Simulation summary

hydrogenated amorphous Si network (H12Si108) in which 10% of the atoms are H, reaction Si-Si + HF → Si-F + H-Si of one molecule with one Si-Si bond, at one 2.36 Å bond picked as typical, with the attacked Si bonded to 4 Si, and the leaving Si to 4 Si at angles of 88°, 102° and 111° to the bond, in the product
functional: r²SCAN+rVV10
remark: a learned potential made the glass; other bonds change too
net charge on the attacked Si by Bader partitioning: 1.02 e
Bader charge q(Si) of the leaving atom: 0.42 e
Bader charge of the fluorine from the molecule: -0.90 e
Bader charge on the transferred H atom: -0.65 e

α-cristobalite SiO2(101) surface with 4.9 single silanol groups per nm², N atom (in C4H12N2Sn; bonded to 2 C and Sn; accepting an H bond from O) of the adsorbed product of the step O-Sn(NMe2)3* + H → O-Sn(NMe2)2* + HNMe2 (earlier: Sn(NMe2)4 binds at O-H and loses NMe2 as HNMe2), adsorbate coverage of 0.61 per nm²
functional: HSE06 ΔSCF on r²SCAN+rVV10 geometries
remark: its lab check passed, but had no case like this; the product may have lower forms
N 1s XPS binding energy referred to the vacuum level of the surface before adsorption and calibrated to a single measured peak: 403.79 eV